DFT results

At the harmonic transition-state theory on RPBE//rev-vdW-DF2 level, the reaction CH3CH2I* → CH2CH2I* + H* on Rh(111) precovered with 1.9 (Cp) per nm² (1.57 nm² cell) (remark: only an estimate, as no saddle converged; further bonds break past the saddle; the reactant is unbound in this method, so this means little) shows a log10 of the forward rate constant in s⁻¹ at 200 °C of 2.3, a log10 of the forward rate constant in s⁻¹ at 300 °C of 4.1 and a log10 of the forward rate constant in s⁻¹ at 400 °C of 5.3.

At the harmonic transition-state theory on rev-vdW-DF2 level, the reaction Ir(MeCp)(chd)* → Ir(cyclo[C(CH2)CHCHCHCH])(chd)* + H* on Ir(211) precovered with 7.7 CO per nm² (1.82 nm² cell, chd: 1,3-cyclohexadiene) (remark: this method missed its lab check on clean surfaces' barriers; an adsorbate's ring lies on the surface, and has nearly left its metal; may be too fast, as any rise to the separated fragments isn't counted) shows a log10 of the forward rate constant in s⁻¹ at 200 °C of 8.5, a log10 of the forward rate constant in s⁻¹ at 300 °C of 9.2 and a log10 of the forward rate constant in s⁻¹ at 400 °C of 9.7.

According to harmonic transition-state theory on rev-vdW-DF2, H transfer from adsorbed Si3H8 to the surface, leaving adsorbed SiH3SiH2SiH2, on Si-terminated C54-TiSi2(111) already bearing 10.3 CH3 per square nanometer (A = 1.36 nm²) (remark: this method missed its lab check on clean surfaces' barriers; the surface itself rearranges; it may split as it lands; the layer has a lower arrangement that the search missed; the layer rearranges into a lower form than its reference; may include a further rebuilding of the surface; the barrier may be too low, as DFT didn't follow the whole path) has a log10 of the forward rate constant in s⁻¹ at 200 °C of -5.8, a log10 of the forward rate constant in s⁻¹ at 300 °C of -2.7 and a log10 of the forward rate constant in s⁻¹ at 400 °C of -0.6.

At the harmonic transition-state theory on optB88-vdW//rev-vdW-DF2 level, AlBr2Cl* → AlBr2* + Cl* on the Al-terminated D0₂₃ ZrAl3(110) surface (remark: the same calculation in rev-vdW-DF2 missed its lab check on barriers) shows a log10 of the forward rate constant in s⁻¹ at 200 °C of 11.7, a log10 of the forward rate constant in s⁻¹ at 300 °C of 11.9, a log10 of the forward rate constant in s⁻¹ at 400 °C of 12.0, a log10 of the backward rate constant in site⁻¹ s⁻¹ at 300 °C and unit coverages of 11.2 and a common logarithm of the reaction probability per molecule striking the surface from the gas at 300 °C of 0.0.

According to harmonic transition-state theory on rev-vdW-DF2, the reaction Ni(iPr-amd)2* → Ni(CH3CH(CH3)NC(CH2)NCH(CH3)CH3)(iPr-amd)* + H* on Ni/Si-terminated NiSi(111) precovered with 2.6 H per nm² (1.54 nm² cell, iPr-amd: N,N'-diisopropylacetamidinate) (remark: this method missed its lab check on clean surfaces' barriers; the layer rearranges into a higher form than its reference, and a lower one may exist; the barrier may be far too high, as the path may not begin at the reactant's lowest pose; may be too fast, as any rise to the separated fragments isn't counted) has a log10 of the forward rate constant in s⁻¹ at 200 °C of -3.4, a log10 of the forward rate constant in s⁻¹ at 300 °C of -0.6 and a log10 of the forward rate constant in s⁻¹ at 400 °C of 1.4.

At the harmonic transition-state theory on r²SCAN+rVV10//rev-vdW-DF2 level, decomposition of adsorbed SiCl3OCH(CH3)2 to adsorbed CH3CH(CH3)O and adsorbed SiCl3 on Si/Ti-terminated Ti5Si3(0001) (remark: the same calculation in rev-vdW-DF2 missed its lab check on barriers; run without spin, with rev-vdW-DF2's change with spin added; the program warned about an electronic state; only an estimate, as no saddle converged) shows a log10 of the forward rate constant in s⁻¹ at 200 °C of 1.8, a log10 of the forward rate constant in s⁻¹ at 300 °C of 3.8, a log10 of the forward rate constant in s⁻¹ at 400 °C of 5.2, a log10 of the backward rate constant in site⁻¹ s⁻¹ at 300 °C and unit coverages of -14.8 and a common logarithm of the reaction probability per molecule striking the surface from the gas at 300 °C of 0.0.

At the harmonic transition-state theory on RPBE//rev-vdW-DF2 level, the reaction cyclo[C(CH3)(SiH3)CHCHCHCH]* → (MeCp)* + SiH3* on Si-terminated ZrSi2(021) (axes c < a < b) (remark: the reactant is unbound in this method, so this means little) shows a log10 of the forward rate constant in s⁻¹ at 200 °C of 6.8, a log10 of the forward rate constant in s⁻¹ at 300 °C of 8.0 and a log10 of the forward rate constant in s⁻¹ at 400 °C of 8.8.

According to harmonic transition-state theory on RPBE//rev-vdW-DF2, the dissociation of Mo(NH)(PF3)4* into Mo(NH)(PF3)3* and PF3* on Mo/N-terminated β-Mo2N(001) (remark: a bond is so stretched that an adsorbate may be little more than its pieces; further bonds break past the saddle) has a log10 of the forward rate constant in s⁻¹ at 200 °C of 10.8, a log10 of the forward rate constant in s⁻¹ at 300 °C of 11.1 and a log10 of the forward rate constant in s⁻¹ at 400 °C of 11.4.

According to harmonic transition-state theory on optB88-vdW//rev-vdW-DF2, the surface reaction WCl5(ads) + AlH3(ads) → AlH3Cl(ads) + WCl4(ads) on W(110) (remark: the same calculation in rev-vdW-DF2 missed its lab check on barriers; close to its periodic image, so may depend on the cell's size; only an estimate, as no saddle converged) has a log10 of the forward reaction rate per site in s⁻¹ at unit coverages and 200 °C of 11.0, a log10 of the forward reaction rate per site in s⁻¹ at unit coverages and 300 °C of 11.2, a log10 of the forward reaction rate per site in s⁻¹ at unit coverages and 400 °C of 11.3 and a log10 of the backward rate constant in site⁻¹ s⁻¹ at 300 °C and unit coverages of 4.0.

According to harmonic transition-state theory on rev-vdW-DF2, the reaction AlCpCl* → AlCl* + (Cp)* on Al/Ru-terminated RuAl(110) (remark: this method missed its lab check on barriers; an adsorbate's ring lies on the surface, and has nearly left its metal) has a log10 of the forward rate constant in s⁻¹ at 200 °C of 11.6, a log10 of the forward rate constant in s⁻¹ at 300 °C of 11.9 and a log10 of the forward rate constant in s⁻¹ at 400 °C of 12.1.

According to harmonic transition-state theory on rev-vdW-DF2, the dissociation of SiBr2CH3* into SiBrCH3* and Br* on Si-terminated hexagonal MoSi2(10-11) (remark: this method missed its lab check on barriers; no saddle, as the path falls straight to the products) has a log10 of the forward rate constant in s⁻¹ at 200 °C of 12.1, a log10 of the forward rate constant in s⁻¹ at 300 °C of 12.2 and a log10 of the forward rate constant in s⁻¹ at 400 °C of 12.2.

According to harmonic transition-state theory on r²SCAN+rVV10//rev-vdW-DF2, the reaction AlCl3* → AlCl2* + Cl* on Al-terminated θ-CuAl2(001) precovered with 2.2 acac per nm² (1.83 nm² cell, acac: acetylacetonate) (remark: the same calculation in rev-vdW-DF2 missed its lab check on clean surfaces' barriers; the surface itself rearranges; the layer rearranges into a lower form than its reference; the saddle has no imaginary mode on a rigid slab; counts from the reactant's rearranged layer; the top may be too high, as its layer is in a higher form than the reactant's; may be too fast, as any rise to the separated fragments isn't counted) has a log10 of the forward rate constant in s⁻¹ at 200 °C of 8.5, a log10 of the forward rate constant in s⁻¹ at 300 °C of 9.1 and a log10 of the forward rate constant in s⁻¹ at 400 °C of 9.6.

According to harmonic transition-state theory on rev-vdW-DF2, the reaction Al(C2H5)2(acac)* → Al(C2H5)(acac)* + C2H5* on Al-terminated NiAl(100) (acac: acetylacetonate) (remark: this method missed its lab check on barriers) has a log10 of the forward rate constant in s⁻¹ at 200 °C of 8.5, a log10 of the forward rate constant in s⁻¹ at 300 °C of 9.1, a log10 of the forward rate constant in s⁻¹ at 400 °C of 9.5, a log10 of the backward rate constant in site⁻¹ s⁻¹ at 300 °C and unit coverages of 2.1 and a common logarithm of the reaction probability per molecule striking the surface from the gas at 300 °C of 0.0.

According to harmonic transition-state theory on RPBE//rev-vdW-DF2, the reaction SiH3CH3* → CH3* + SiH3* on Si-terminated Mo3Si(110) precovered with 3.0 CO per nm² (1.35 nm² cell) has a log10 of the forward rate constant in s⁻¹ at 200 °C of 2.4, a log10 of the forward rate constant in s⁻¹ at 300 °C of 4.1, a log10 of the forward rate constant in s⁻¹ at 400 °C of 5.4, a log10 of the backward rate constant in site⁻¹ s⁻¹ at 300 °C and unit coverages of 5.7 and a log10 γ (reaction probability per gas-phase collision with the surface, no blocking by the layer, 300 °C) of -6.9.

At the harmonic transition-state theory on r²SCAN+rVV10//rev-vdW-DF2 level, the reaction ScCp3* → Sc(cyclo[CCHCHCHCH])Cp2* + H* on Al/Sc-terminated Al3Sc(111) precovered with 2.5 (Cp) per nm² (A = 2.03 nm²) (remark: the same calculation in rev-vdW-DF2 missed its lab check on clean surfaces' barriers; the surface itself rearranges; an adsorbed state may be short-lived; only an estimate, as no saddle converged; may be too fast, as any rise to the separated fragments isn't counted) shows a log10 of the forward rate constant in s⁻¹ at 200 °C of 5.3, a log10 of the forward rate constant in s⁻¹ at 300 °C of 6.8 and a log10 of the forward rate constant in s⁻¹ at 400 °C of 7.8.

According to harmonic transition-state theory on r²SCAN+rVV10//rev-vdW-DF2, the reaction Ru(acac)3* + H* → Ru(acac)2* + Hacac* on Ru(10-15) (Hacac: acetylacetone (enol), acac: acetylacetonate) (remark: the same calculation in rev-vdW-DF2 missed its lab check on barriers; the path may rise further; the barrier may be far too high, as the path may not begin at the reactant's lowest pose; only an estimate, as no saddle converged) has a log10 of the forward reaction rate per site in s⁻¹ at unit coverages and 200 °C of 6.5, a log10 of the forward reaction rate per site in s⁻¹ at unit coverages and 300 °C of 7.5, a log10 of the forward reaction rate per site in s⁻¹ at unit coverages and 400 °C of 8.2 and a log10 of the backward rate constant in site⁻¹ s⁻¹ at 300 °C and unit coverages of -1.2.

At the harmonic transition-state theory on rev-vdW-DF2 level, the reaction HfCp2Cl2* + SiH3* → HfCp2Cl* + SiH3Cl* on Si-terminated HfSi(210) (axes b < c < a) (remark: this method missed its lab check on barriers; only an estimate, as no saddle converged) shows a log10 of the forward reaction rate per site in s⁻¹ at unit coverages and 200 °C of -0.5, a log10 of the forward reaction rate per site in s⁻¹ at unit coverages and 300 °C of 1.7, a log10 of the forward reaction rate per site in s⁻¹ at unit coverages and 400 °C of 3.2 and a log10 of the backward rate constant in site⁻¹ s⁻¹ at 300 °C and unit coverages of 5.3.

At the harmonic transition-state theory on optB88-vdW//rev-vdW-DF2 level, the reaction Zn(iPr-amd)(C2H5)* → Zn(iPr-amd)* + C2H5* on Cu(111) (iPr-amd: N,N'-diisopropylacetamidinate) (remark: the same calculation in rev-vdW-DF2 missed its lab check on barriers) shows a log10 of the forward rate constant in s⁻¹ at 200 °C of 5.4, a log10 of the forward rate constant in s⁻¹ at 300 °C of 6.7, a log10 of the forward rate constant in s⁻¹ at 400 °C of 7.5, a log10 of the backward rate constant in site⁻¹ s⁻¹ at 300 °C and unit coverages of 4.7 and a common logarithm of the reaction probability per molecule striking the surface from the gas at 300 °C of 0.0.

According to harmonic transition-state theory on r²SCAN+rVV10//rev-vdW-DF2, the reaction COOH* → CO* + OH* on Al-terminated Ni2Al3(10-11) (remark: the same calculation in rev-vdW-DF2 missed its lab check on barriers) has a log10 of the forward rate constant in s⁻¹ at 200 °C of 6.4, a log10 of the forward rate constant in s⁻¹ at 300 °C of 7.5, a log10 of the forward rate constant in s⁻¹ at 400 °C of 8.3 and a log10 of the backward rate constant in site⁻¹ s⁻¹ at 300 °C and unit coverages of -3.0.

According to harmonic transition-state theory on rev-vdW-DF2, the reaction HfH(NH2)CpCl* → HfHCpCl* + NH2* on Hf/N-terminated HfN(100) (remark: this method missed its lab check on barriers) has a log10 of the forward rate constant in s⁻¹ at 200 °C of 3.9, a log10 of the forward rate constant in s⁻¹ at 300 °C of 5.5, a log10 of the forward rate constant in s⁻¹ at 400 °C of 6.6 and a log10 of the backward rate constant in site⁻¹ s⁻¹ at 300 °C and unit coverages of 11.4.

According to harmonic transition-state theory on r²SCAN+rVV10//rev-vdW-DF2, the reaction SiH4* + F* → SiH3* + HF* on Si-terminated Mo5Si3(110) (remark: the same calculation in rev-vdW-DF2 missed its lab check on barriers; only an estimate, as no saddle converged) has a log10 of the forward reaction rate per site in s⁻¹ at unit coverages and 200 °C of -2.6, a log10 of the forward reaction rate per site in s⁻¹ at unit coverages and 300 °C of 0.1, a log10 of the forward reaction rate per site in s⁻¹ at unit coverages and 400 °C of 2.1 and a log10 of the backward rate constant in site⁻¹ s⁻¹ at 300 °C and unit coverages of 6.8.

According to harmonic transition-state theory on optB88-vdW//rev-vdW-DF2, the reaction O2* → 2 O* on Si-terminated tetragonal WSi2(112) precovered with 12.9 O per nm² (1.24 nm² cell) (remark: the same calculation in rev-vdW-DF2 missed its lab check on clean surfaces' barriers; the surface itself rearranges; the layer rearranges into a higher form than its reference, and a lower one may exist; it may split as it lands; may include a further rebuilding of the surface) has a log10 of the forward rate constant in s⁻¹ at 200 °C of 9.1, a log10 of the forward rate constant in s⁻¹ at 300 °C of 9.9 and a log10 of the forward rate constant in s⁻¹ at 400 °C of 10.4.

According to harmonic transition-state theory on optB88-vdW//rev-vdW-DF2, the reaction RhCl(CO)2* → RhCl(CO)* + CO* on Al/Rh-terminated RhAl(110) precovered with 5.9 CH3 per nm² (A = 1.01 nm²) (remark: the same calculation in rev-vdW-DF2 missed its lab check on clean surfaces' barriers; it may split as it lands; may be too fast, as any rise to the separated fragments isn't counted) has a log10 of the forward rate constant in s⁻¹ at 200 °C of 8.6, a log10 of the forward rate constant in s⁻¹ at 300 °C of 9.3 and a log10 of the forward rate constant in s⁻¹ at 400 °C of 9.8.

According to harmonic transition-state theory on optB88-vdW//rev-vdW-DF2, the loss of one O atom from adsorbed MoOCl3 to the Mo(110) surface, leaving MoCl3* and O*, at a zinc precoverage of 14.3 atoms per nm² (A = 1.12 nm²) (remark: the same calculation in rev-vdW-DF2 missed its lab check on clean surfaces' barriers; may be too fast, as any rise to the separated fragments isn't counted) has a log10 of the forward rate constant in s⁻¹ at 200 °C of -4.6, a log10 of the forward rate constant in s⁻¹ at 300 °C of -1.5, a log10 of the forward rate constant in s⁻¹ at 400 °C of 0.6 and a common logarithm of the reaction probability per molecule striking the surface from the gas at 300 °C of -3.8.